First-principles data

crystal & system & functional & mean Born effective charge of Te [e] & mean Born effective charge of Zr [e] & mean Born effective charge of O [e] \\
\hline
ZrO$_2$:Te (Pca2₁, Te on 6.25% of cation sites) & stress-free, one quasi-random Zr30Te2O64 cell & r²SCAN+rVV10 & 5.47 & 5.40 & -2.70 \\